Task: estimate the r²SCAN result for InIr2Th2 (#127).
Answer: enthalpy of formation -0.93 eV per atom

Q: What does r2SCAN+rVV10 give for Cu9Tl2Se6 (#123)?
A: The enthalpy of formation is -0.19 eV per atom.

Task: estimate the r²SCAN result for Sm2O3 (R-3c).
Answer: enthalpy of formation -3.68 eV per atom
Measurements on Sm2O3 (monoclinic, C2/m) find a formation enthalpy of -1823 kJ/mol (298 K).

Task: estimate the r²SCAN result for Pb2RbF5 (#66).
Answer: enthalpy of formation -2.60 eV per atom

Task: estimate the r²SCAN result for Hg2PCl2 (P21/c).
Answer: enthalpy of formation -0.59 eV per atom

Task: estimate the PBE result for PbPt2Cs2 (#71).
Answer: enthalpy of formation -0.09 eV per atom

Q: What does r²SCAN give for BiHoO3 (#161)?
A: The enthalpy of formation is -2.56 eV per atom.

Task: estimate the r²SCAN result for Re2VSi2 (#127).
Answer: enthalpy of formation -0.14 eV per atom

Task: estimate the r²SCAN result for BaLiP (#187).
Answer: enthalpy of formation -1.07 eV per atom

Task: estimate the PBE result for CaF2-type FeSi2.
Answer: enthalpy of formation -0.26 eV per atom
When FeSi2 (Cmce) is measured, the formation enthalpy is -18.6 kcal/mol, or -0.269 eV/atom (298 K).

Task: estimate the r²SCAN result for Li3AgCl4 (Cmmm).
Answer: enthalpy of formation -1.69 eV per atom

Q: What does PBE give for RuB (#194)?
A: The enthalpy of formation is -0.16 eV per atom.

Q: What does r2SCAN+rVV10 give for Re2PI3 (#4)?
A: The enthalpy of formation is 0.02 eV per atom.

Task: estimate the PBE result for KRbSi2H6 (#6).
Answer: enthalpy of formation -0.13 eV per atom

Task: estimate the PBE result for CoO2 (#164).
Answer: enthalpy of formation -0.87 eV per atom

Task: estimate the r²SCAN result for β-NaFeO2-type InLiSe2.
Answer: enthalpy of formation -1.05 eV per atom